Calculated properties

Task: estimate the r2SCAN meta-GGA result for Ag2CrSi (space group P4/nmm).
Answer: density 8.33 g/cm³, energy above competing phases 66 meV/atom, cohesive energy 3.53 eV/atom and states at Fermi level 0.24 per eV per atom

Q: What does r2SCAN meta-GGA give for BaMg2Te3 (space group C2/m)?
A: The net moment is 0.00 μB per atom.

Q: What does HSE06 hybrid DFT give for Ga4AlAs5 (space group I-4)?
A: The theoretical least direct gap is 1.67 eV.
Measurements on Al0.2Ga0.8As (alloy, F-43m) find a band gap of 1.7 eV (film, host layers of quantum well solar cell).

Q: What does HSE06 hybrid DFT give for Hg2W9O27 (space group P-62m)?
A: The net moment is 0.03 μB per atom.

Q: What does r2SCAN meta-GGA give for CuPtMn (space group Pmmm)?
A: The volume is 13.7 Å³ per atom.

Q: What does r2SCAN+rVV10 give for K2AsSe3 (space group C2/m)?
A: The net moment is 0.00 μB per atom.

Q: What does r2SCAN meta-GGA give for Fe6Mn2Zr (space group I4_1/amd)?
A: The shear modulus is 56 GPa and the Young's modulus is 137 GPa.

Task: estimate the r2SCAN meta-GGA result for Ti4O3N2 (space group C2/m).
Answer: net moment 0.00 μB per atom

Task: estimate the r2SCAN meta-GGA result for CuWSi (space group P-3m1).
Answer: volume 13.8 Å³ per atom

Q: What does r2SCAN meta-GGA give for the (201) surface plane of CoAs2 (space group Pnnm) (no spin)?
A: The work function is 4.88 eV.

Task: estimate the r2SCAN meta-GGA result for the (10-11) surface plane of PtRhCoFe6 (space group P-3m1).
Answer: surface energy 2.55 J/m²

Task: estimate the HSE06 hybrid DFT result for CuNi2O3 (space group Ama2).
Answer: theoretical band gap 2.83 eV

Q: What does r2SCAN+rVV10 give for the (10-1) surface plane of SnTl4S4 (space group C2/m)?
A: The surface energy is 0.28 J/m².

Q: What does r2SCAN meta-GGA give for Fe2Lu3Si3 (space group Cmcm)?
A: The shear modulus is 82.5 GPa and the Young's modulus is 195 GPa.

Q: What does r2SCAN meta-GGA give for spinel Sc2ZnS4?
A: The energy of formation is -1.85 eV per atom.

Task: estimate the r2SCAN+rVV10 result for In2FeSiSe6 (space group P2_12_12).
Answer: net moment 0.00 μB per atom

Q: What does r2SCAN meta-GGA give for CuLiNaOF2 (space group P1)?
A: The largest atomic moment is 0.62 μB, the magnetisation is 0.00 T and the lead of parallel spins over the best other order is -42 meV per magnetic atom.

Q: What does r2SCAN+U give for Mo3Fe4O14 (space group P4_2/mnm)?
A: The gain of a non-collinear order over the lowest collinear one is 4.6 meV per magnetic atom, the gain of a non-collinear order with the crystal held is 9.3 meV per magnetic atom, the gain of a non-coplanar order over the lowest flat or collinear one is 0.0 meV per magnetic atom, the gain of the lowest order found, collinear or not, over the try's own is 4.6 meV per magnetic atom, the angle between the nearest spins that lie on no one line is 109 ° and the net moment per magnetic atom with spins free to turn is 0.96 μB.

Task: estimate the DD-RSH-CAM with spin-orbit coupling result for K2BaO4 (space group I4/mmm).
Answer: theoretical band gap 2.88 eV

Task: estimate the r2SCAN+rVV10 result for AgGeSiTe4 (space group C2/c).
Answer: energy of formation -0.06 eV per atom

Task: estimate the r2SCAN+U result for In2NiGeO6 (space group C222_1).
Answer: energy of formation -1.78 eV per atom

Q: What does r2SCAN meta-GGA give for ZrRu2O6 (space group P-31m)?
A: The density is 6.33 g/cm³, the energy above competing phases is 125 meV/atom and the cohesive energy is 5.84 eV/atom.

Q: What does r2SCAN+rVV10 give for FeP3N6 (space group Fdd2)?
A: The density is 3.50 g/cm³, the energy above competing phases is -35 meV/atom and the cohesive energy is 4.88 eV/atom.

Q: What does r2SCAN meta-GGA give for Mo3Co (space group Pm-3n)?
A: The net moment is 0.55 μB per atom.

Task: estimate the r2SCAN meta-GGA result for AlZn2CuNi3Ta (space group P4/nmm).
Answer: bulk modulus 172 GPa

Task: estimate the r2SCAN meta-GGA result for the (151) surface plane of Pd2IrMn2 (space group Cmmm).
Answer: work function 4.76 eV

Q: What does r2SCAN meta-GGA give for RuLaSiO5 (space group P2_12_12_1)?
A: The volume is 12.1 Å³ per atom.

Task: estimate the r2SCAN+U result for gamma-Co2SiO4.
Answer: density 5.15 g/cm³ and energy above competing phases 25 meV/atom
When it is measured, the density is 5.173 g/cm³ (γ (spinel), 296 K, X-ray diffraction).

Task: estimate the r2SCAN meta-GGA result for the (120) surface plane of NiCoAs (space group Amm2).
Answer: surface energy 1.14 J/m²

Q: What does r2SCAN+rVV10 give for needle-like SrHfSe3 (space group Pnma)?
A: The shear modulus is 31 GPa and the Young's modulus is 79 GPa.

Q: What does r2SCAN meta-GGA give for NbOF (space group P4/mmm) (remark: the magnetic order is undecided)?
A: The largest atomic moment is 0.62 μB, the magnetisation is 0.10 T, the size of the spin polarisation at Fermi level is 49 % and the lead of parallel spins over the best other order is 4 meV per magnetic atom.

Task: estimate the r2SCAN meta-GGA result for PrZn3MnN4 (space group C2/m).
Answer: energy of formation -0.47 eV per atom